Simulation summary

ordered Ga0.875Al0.125As (F-43m), substitutional Co on the Ga site (Co_Ga), ordered-alloy cell, site 4a, As coordination number 4, mean interatomic distance to these As atoms 2.46 Å
functional: DD-RSH-CAM
remark: this charge state isn't settled
shortest Co–As separation, defect charge -1: 2.46 angstrom
displacement of Co from the lattice site in charge state -1: 0.03 angstrom